Calculated properties

| formula | symmetry | system | method | remark | result |
|---|---|---|---|---|---|
| cubic gadolinium monobismuthide (GdBi) | Fm-3m | (001)-oriented surface, slab thickness = 15.7 Å | SOGGA | doubtful: it includes the strain energy of another functional's geometry | surface energy σ 0.62 J m-2 |
| HfVGa | P4/nmm | (100) surface, 7.4 Å film | HISS | - | density of states within about 0.2 eV of the Fermi energy 0.758 states/eV per atom |
| thorium monoantimonide (ThSb) | - | slab cut parallel to the (110) plane, thickness ≈ 11 Å, La substituted for the outermost Th | PBEsol | - | mean nearest-neighbour distance 3.279 angstrom; thickness between the outermost atoms 8.436 angstrom; substituent–host NN distance in the slab 3.268 angstrom |
| AgCu3 | P4/mmm | (110) surface, 9.5 Å film | PBEsol | - | work function 4.58 eV |
| orthorhombic copper germanium selenide | - | Si_Cu defect, 1 in every 10 substituted | LDA | doubtful: the average over energy may be far from the value at the Fermi level itself, and can even change the other way | density of states within about 0.4 eV of the Fermi energy 0.209 states/eV per atom |
| cubic Ti3In | Fm-3m | neutral In_Ti defect (next to 4 In and 4 Ti), 32-atom host supercell, Ti-rich regime | PBEsol | - | energy of formation 0.82 eV |
| Ta2Co2Al | P4/mbm | (100) surface, 10.2 Å film | PBEsol | - | work function 4.25 eV |
| Zn3SSeTe | Pm | As substituting for Te (site 1 of 2), 1 in 4 | PBEsol | doubtful | energy of substitution 0.99 eV |
| tetragonal V5Al3 | I4/mmm | - | PBEsol | - | E_form -0.14 eV/atom |
| trigonal Cs2SrMnBr6 | P-3m1 | neutral Sr_i defect, 30-atom supercell | r2SCAN+rVV10 | doubtful: the moment doesn't fit the electron count, so bands are partly filled on this k-mesh | net spin magnetic moment per cell 13.25 μ_B; largest atomic spin magnetic moment 4.357 μ_B |
| hexagonal Mo2CSi | P-6m2 | - | PBEsol | - | C13 187.5 GPa; C33 539.3 GPa; C44 212.2 GPa; Poisson's ratio (Voigt–Reuss–Hill average) 0.257; longitudinal sound speed in the polycrystalline material 7.878 km s⁻¹; polycrystalline shear wave velocity 4.503 km s⁻¹ |
| Si2Se | - | 2D sheet | PBEsol | - | work function 4.69 eV |
| monoclinic InAlTe3 | P21/c | - | LDA | - | calculated E_g^dir 0.740 eV |
| monoclinic ScIn3S6 | P21/m | - | LDA | doubtful: it includes the strain energy of another functional's geometry | E_form -0.98 eV/atom |
| Zr3NbC2N2 | P-6m2 | - | r2SCAN+SOC | - | density of states within about 0.4 eV of the Fermi energy 0.301 states/eV per atom |
| hexagonal RaThN2 | P63/mmc | neutral V_Ra defect, 32-atom supercell | r2SCAN | - | average displacement of first-nearest-neighbor atoms away from the defect site 0.178 angstrom; greatest distance moved by any host atom 0.181 angstrom |
| Mn3Fe4 | C2/m | - | PBEsol | - | density of states within about 0.2 eV of the Fermi energy 1.313 states/eV per atom; degree of spin polarisation around E_F 46.97 %; largest atomic spin magnetic moment 2.084 μ_B |
| triclinic Ti2TaSi5Ge | P1 | - | HSE03 | - | volume per atom 14.4 Å3/atom |
| orthorhombic selenious anhydride (SeO2) | P212121 | S_Se defect, 1 in every 8 substituted | r2SCAN+D3(BJ) | - | calculated widest band gap in the vicinity of the Fermi level 3.430 eV; calculated energy gap between occupied and unoccupied states 3.430 eV |
| monoclinic SrBiO2Cl | P21/m | neutral Cl_i defect, 30-atom supercell | r2SCAN+D3(BJ) | - | net spin magnetic moment per cell 1 μ_B; largest atomic spin magnetic moment 0.162 μ_B |
| rhombohedral diindium trisulfide (In2S3) | R-3c | (10-10)-oriented surface, slab thickness = 3.8 Å | HSE06 | - | EA 4.13 eV |
| L12 FePd3 | Pm-3m | (311) surface, 3.5 Å film | PBEsol+SOC | - | density of states within about 0.2 eV of the Fermi energy 0.895 states/eV per atom; largest atomic spin magnetic moment 3.331 μ_B; maximum absolute m_orb over all atomic sites 0.116 μ_B |
| orthorhombic CePtZn | Pnma | - | r2SCAN+SOC | doubtful | magnetization M 0.18 μ_B/atom |
| MoPt2-type WPt2 | - | - | LDA | - | density of states within about 0.4 eV of the Fermi energy 0.520 states/eV per atom |
| monoclinic La3Ru2Sn7 | P2/m | Sb_Sn defect (site 3 of 4), 1 in every 14 substituted | rev-vdW-DF2 | doubtful: it includes the strain energy of another functional's geometry | energy of substitution -0.23 eV |
| orthorhombic Mg2Zn3S4Se | Imm2 | (100)-oriented surface, slab thickness = 7.8 Å | HSE06 | - | EA 3.15 eV |
| MnBi2S4 | P-1 | Fe substituting for Mn (site 2 of 2), 1 in 4 | PBEsol | not the ground state; doubtful: it relaxed to a cell whose proportions differ from the given one's by over 8% | net spin magnetic moment per cell 19 μ_B; largest atomic spin magnetic moment 4.194 μ_B |
| tetragonal SrSc2In3 | P4/mmm | - | r2SCAN | - | volume per atom 25.6 Å3/atom |
| Sc2Rh6B | Fm-3m | neutral Sc vacancy, 36-atom cell, from the pure elements | PBEsol | - | energy of formation 5.91 eV |
| cubic ZrNi4Cu | F-43m | neutral V_Ni defect, relative to the pure elements, supercell of 24 atoms | r2SCAN | - | energy of formation 1.72 eV |
| monoclinic Ga2Al2PAs3 | Cm | Ge_As defect (site 4 of 4), 1 in every 12 substituted | PBEsol | - | calculated widest band gap in the vicinity of the Fermi level 1.067 eV; calculated energy gap between occupied and unoccupied states 0.000 eV |
| trigonal AlInGa2O6 | P31 | - | r2SCAN | - | volumetric mass density 4.382 g/cc; mean nearest-neighbour distance 1.851 angstrom; lattice constant a 5.794 angstrom; c lattice constant 14.75 angstrom; avg. distance from In to its 5 NNs 2.118 angstrom; avg. distance from Al to its 5 NNs 1.868 angstrom |